First-principles data

compound	symmetry	theory	volume [Å³ per atom]
tetragonal Pt$_2$SeO	P4/mmm, no. 123	AM05	15
rhombohedral Ge$_4$SnS$_4$Te	R3m, no. 160	rev-vdW-DF2	24